Computed values

compound; space group; theory; remark; lowest optical phonon at the zone centre (negative if imaginary) [cm⁻¹]
AgCl3; R-3m; DFT (PBEsol); doubtful: two programs disagree under PBEsol; 39.28
Zr2S; P-3m1, no. 164; SevenNet-l3i5 (machine-learned potential); -; 139.3
Ge3SeTe2; P3m1; PET-OMat-S (machine-learned potential); -; 45.73
Cu3Au-type NbIr3; -; DFT (PBEsol); -; 139.6